Crystal & Symmetry & Case & Method & Remark & Result \\
\hline
Cu$_{4}$Mg$_{2}$SiGeS$_{6}$Se$_{2}$ & Cm & - & r2SCAN & - & hole eff. mass (directional harmonic avg.) 0.578 m0; mixing energy relative to MgCu$_{2}$SiS$_{3}$Se and MgCu$_{2}$GeS$_{3}$Se in the Cm structure 1.108 meV/atom \\
Pd4CuAl3 & P4/mmm & (110) surface, 10.7 Å film & r2SCAN+SOC & doubtful: it includes the strain energy of another functional's geometry & surface energy γ 1.40 J m⁻² \\
Ti4Co3Pd & R-3m & neutral Pd vacancy, 32-atom cell & PBEsol+DMFT & - & maximum long-time d-shell magnetic moment in the paramagnetic phase 0.623 μ_B; largest instantaneous d-shell magnetic moment 1.648 μ_B \\
Ni$_{2}$PtFe$_{2}$Mn & P4mm & neutral Fe vacancy (VFe) (next to 4 Fe, 4 Ni and 4 Pt), supercell size: 54 atoms & r2SCAN & not the ground state & electronic density of states near the Fermi level (within about 0.4 eV) 0.670 states/eV per atom; DOS spin polarization near E$_{F}$ -54.57 %; cell spin magnetic moment 104.7 μ_B; largest atomic spin magnetic moment 3.903 μ_B \\
Cu$_{7}$Pt$_{4}$Rh & P$\bar{3}$m1 & Ag replacing Pt (AgPt) (site 1 of 2), doped with 25% silver & r2SCAN & - & electronic density of states near the Fermi level (within about 0.4 eV) 0.493 states/eV per atom \\
GdNaSe$_{2}$ & R$\bar{3}$m & S replacing Se (SSe), doped with 12.5% sulfur & PBE0-1/3 & - & theoretical largest gap near E$_{F}$ 3.561 eV; theoretical E$_{gap}$ (HOMO-LUMO) 3.561 eV; cell spin magnetic moment 28 μ_B; largest atomic spin magnetic moment 7.037 μ_B \\
In$_{2}$Pd$_{3}$As & Cmc2$_{1}$ & (010)-oriented surface, d$_{slab}$ = 10.2 Å & HSE06 & doubtful: it includes the strain energy of another functional's geometry & surface energy γ 0.95 J m⁻² \\
Hf4Nb2C3N3 & P2/m & neutral C interstitial, 24-atom cell & r2SCAN & - & electronic density of states near the Fermi level (within about 0.4 eV) 0.267 states/eV per atom \\
TiWMoAl$_{9}$ & Fmm2 & neutral missing Al atom (next to 8 Al, 1 Mo, 1 Ti and 2 W), 36-atom cell & r2SCAN & - & mean radial displacement of the defect's first coordination shell (positive outward) -0.028 angstrom; largest atomic shift in the host crystal 0.080 angstrom \\
K$_{2}$RbI$_{3}$ & P$\bar{3}$m1 & (10$\bar{1}$0)-oriented surface, d$_{slab}$ = 13.1 Å & HSE06 & - & surface energy γ 0.26 J m⁻² \\
Cu$_{5}$AuPt$_{6}$ & Immm & (001)-oriented surface, d$_{slab}$ = 11.6 Å & PBEsol & doubtful & electronic density of states near the Fermi level (within about 0.2 eV) 1.012 states/eV per atom \\
NbTaHf$_{2}$Ge$_{2}$ & Immm & (001)-oriented surface, d$_{slab}$ = 7.3 Å & PBEsol & - & electronic density of states near the Fermi level (within about 0.2 eV) 0.593 states/eV per atom \\
PtMg$_{2}$ & I4/mcm & (101)-oriented surface, d$_{slab}$ = 18.9 Å & r2SCAN & - & work function φ 3.88 eV \\
CuAu$_{5}$ & Cmmm & (100)-oriented surface, d$_{slab}$ = 9.8 Å & r2SCAN+D3(BJ)-ATM & - & surface energy γ 1.37 J m⁻² \\
cobalt (Co) & - & thin film exposing the (0001) face, thickness: approx. 10 Å & WC & - & electronic density of states near the Fermi level (within about 0.2 eV) 0.946 states/eV per atom; DOS spin polarization near E$_{F}$ -65.54 %; largest atomic spin magnetic moment 1.710 μ_B \\
Hf2AlSi2 & Immm & (100) surface, 9.6 Å film & PBEsol & - & surface energy γ 1.95 J m⁻² \\
CsClF$_{2}$ & C2/m & (010)-oriented surface, d$_{slab}$ = 12.1 Å & PBEsol+D3 & doubtful: it includes the strain energy of another functional's geometry & surface energy γ 0.21 J m⁻² \\
In3Ga3As5Sb & Pmm2 & P substituting for Sb, 1 in 4 & r2SCAN & - & lattice parameter along the a axis 4.189 angstrom; b-axis length 12.56 angstrom; c lattice constant 5.960 angstrom; average distance from the dopant site to its 4 nearest neighbors 2.481 angstrom; relative change in volume per atom -1.442 % \\
Y$_{6}$C$_{2}$PS$_{3}$ & C2/m & (010)-oriented surface, d$_{slab}$ = 5.6 Å & r2SCAN & - & electronic density of states near the Fermi level (within about 0.2 eV) 0.271 states/eV per atom \\
NiSr$_{2}$H$_{5}$ & I4mm & - & PBEsol & - & elastic stiffness c33 103.6 GPa; elastic stiffness c44 26.50 GPa; Poisson's ratio (Voigt–Reuss–Hill average) 0.241; speed of sound (longitudinal, polycrystalline) 4.634 km/s; polycrystalline transverse sound velocity 2.708 km/s; Debye temperature Θ$_{D}$ from the average sound velocity 385.7 K \\
LaRhNiSi2 & P4/nmm & (100) surface, 6.1 Å film & HSE06 & - & theoretical E$_{gap}$ 0.00 eV \\
MgHgSe2 & I-42d & (110) surface, 4.2 Å film & SevenNet-0 (machine-learned potential) & - & surface energy γ 0.21 J m⁻² \\
LaTiGe3 & P63/mmc & Gd substituting for La, 1 in 6 & r2SCAN & - & electronic density of states near the Fermi level (within about 0.4 eV) 0.288 states/eV per atom; DOS spin polarization near E$_{F}$ -1.46 %; cell spin magnetic moment 6.993 μ_B; largest atomic spin magnetic moment 7.085 μ_B \\
Ru$_{2}$CaO$_{6}$ & P$\bar{3}$1m & (11$\bar{2}$0)-oriented surface, d$_{slab}$ = 5.2 Å & HSE06 & - & EA 4.60 eV \\
GaBiO$_{3}$ & Pnma & neutral Ga vacancy (VGa), 40-atom cell, chemical potentials of the pure elements & HSE06 & doubtful: it includes the strain energy of another functional's geometry & E$_{form}$ 6.53 eV \\
Hf3PtS4Te4 & P2/m & - & rVV10 & without LO-TO splitting & ω$_{max}$(Γ) 338 cm^-1 \\
MgNiN & P4/mmm & - & PBEsol & without LO-TO splitting & ω$_{max}$(Γ) 872 cm^-1 \\
Pt$_{6}$ScMg$_{8}$ & R$\bar{3}$ & neutral Pt vacancy (VPt), 30-atom cell, chemical potentials of the pure elements & PET-OMat-S (machine-learned potential) & - & E$_{form}$ 2.01 eV \\
PdRh$_{2}$Sb & I4/mmm & - & r2SCAN+SOC & - & electronic density of states near the Fermi level (within about 0.4 eV) 0.905 states/eV per atom \\
Cd$_{7}$MgSe$_{4}$Te$_{4}$ & Cm & intermediate pair & HSE06 & - & minimum Mg–Mg separation 4.687 angstrom \\
Al$_{2}$PtCa & R3m & (11$\bar{2}$0)-oriented surface, d$_{slab}$ = 10.8 Å & r2SCAN+SOC & - & work function φ 3.94 eV \\
AlIn$_{5}$P$_{5}$As & Cm & - & HSE06 & - & lattice parameter along the a axis 13.73 angstrom; b-axis length 4.144 angstrom; c lattice constant 11.72 angstrom \\